Calculated properties

1. C7 Hf3 Ta4 in C2/m, neutral antisite tantalum on the hafnium sublattice (Ta(Hf)) (site 2 of 2), 42-site supercell, all Δμ = 0 relative to the elemental phases: PET-OMat-S (machine-learned potential) formation energy 0.4 eV
2. Mo2 Te8 Ti1 W1 in P1, neutral antisite titanium on the molybdenum sublattice (Ti(Mo)) (site 1 of 2), 24-site supercell, all Δμ = 0 relative to the elemental phases: rev-vdW-DF2 (remark: doubtful: it includes the strain energy of another functional's geometry) formation energy -0.9 eV
3. Ir1 Li1 O6 Pb2 in R3, neutral native lithium interstitial (Li(i)), 30-site supercell, all Δμ = 0 relative to the elemental phases: PBEsol formation energy -2.1 eV
4. Br1 Ca2 H3 in P-3m1, neutral vacant calcium site (Vac(Ca)), 54-site supercell, all Δμ = 0 relative to the elemental phases: PBEsol+D3(BJ) (remark: doubtful: it includes the strain energy of another functional's geometry) formation energy 3.7 eV
5. Ba1 O24 Sr7 Ti8 in Pm-3m, neutral vacant oxygen site (Vac(O)) (site 2 of 2), 40-site supercell, all Δμ = 0 relative to the elemental phases: PBEsol (remark: doubtful: the cells may be in different spin or electronic states, so their differences needn't come from the stated change) formation energy 5.3 eV
6. InAlSb2 in R3m, neutral In-on-Al antisite (site 1 of 2), 32-atom cell, from the pure elements: MACE-MPA-0 (machine-learned potential) formation energy 0.0 eV
7. Sc4Pd2NiZn in R-3m, neutral Ni vacancy, 32-atom cell, from the pure elements: HSE06 (remark: doubtful: it includes the strain energy of another functional's geometry) formation energy 1.3 eV
8. Hf3 N8 Nb1 Zr3 in R-3m, neutral native hafnium interstitial (Hf(i)), 30-site supercell, all Δμ = 0 relative to the elemental phases: PET-OMat-S (machine-learned potential) formation energy -3.2 eV